Compound	Symmetry	System	Method	Remark	Result
OsSi2	C2/m	r2SCAN structure, axes b < c < a	PBEsol + Boltzmann transport with a constant relaxation time	the same calculation in r2SCAN missed its lab check on Hall coefficients for a constant mean free path; it has a gap, or nearly one, in some functional, so may be no metal; a component's sign depends on the scattering that is assumed; so anisotropic that a polycrystal's value can lie far from the mean	295 K ordinary Hall coeff. (low field, avg. over directions, − for electrons, + for holes) -10.1 ×10⁻¹⁰ m³/C
amorphous Ga2O3	-	Ga atom (neighbours O at 1.85, 1.85, 1.87 and 1.87 Å; nearest metal Ga at 2.89 Å), defect-free, quenched sample 1	HSE06 ΔSCF on r2SCAN geometries	not checked against measurements; a learned potential made the glass	Ga 2p XPS binding energy shift vs. the mean over Ga atoms in the defect-free film 0.28 eV
pristine (0001) facet of Ru	-	ordered monolayer of the thiol C12H26S (R-SH → RS* + ½ H2, R = dodecyl), 5.29 molecules per nm², 1 per cell	optB88-vdW on rev-vdW-DF2 geometries	this kind of calculation missed its lab check; such changes were mostly too negative; noisy by about 0.05 eV	WF shift vs. uncoated substrate -2.41 eV
amorphous In2O3	-	O atom (bonded to 3 In at 2.12 to 2.21 Å), defect-free, quenched sample 2	r2SCAN with semicore states	such values missed their lab check; a learned potential made the glass	¹⁷O quadrupolar coupling constant C_Q -2.99 MHz
hydrogen-transfer step H2O2* + Me-amd* → OOH* + HMe-amd* over Ni(111)	-	HMe-amd: N,N'-dimethylacetamidine, Me-amd: N,N'-dimethylacetamidinate	r2SCAN+rVV10//rev-vdW-DF2	the same calculation in rev-vdW-DF2 missed its lab check; a reactant or product has no intact minimum	E_a relative to separately adsorbed reactants 0.15 eV
SiHCH2CHCH2* → SiCH2CHCH2* + H* on Ni/Si-terminated NiSi(111)	-	-	harmonic transition-state theory on r2SCAN+rVV10//rev-vdW-DF2	the same calculation in rev-vdW-DF2 missed its lab check on barriers; a pose that displaces a surface atom is lower; the saddle is mainly another motion than the bond's breaking	log10 k_b (s⁻¹ per site, unit coverages) at 300 °C 3.7
gaseous Ge(CF3)	-	name: (trifluoromethyl)germanium	ωB97M-V//ωB97X-D3(BJ)	-	Ge 4p component of the MO emptied upon vertical ionization 92 %; share of the vertical-ionization hole orbital not accounted for by the isolated atoms' occupied shells 4 %; rms radius of the hole orbital for vertical ionization 1.6 angstrom
amorphous SiO2 with 2.1 OSiMe3 and 2.1 OH per nm²	-	band of the O-H stretch of weakly hydrogen-bonded OH bonded to Si (2 modes per cell), 1.5 nm² cell	r2SCAN+rVV10	such values missed their lab check in r2SCAN+rVV10; one small patch, and a learned potential made the glass	intensity-weighted harmonic frequency ΣI_iω_i/ΣI_i 3729 cm^-1; harmonic frequency ω of the deuterated analog (D for H) 2716 cm^-1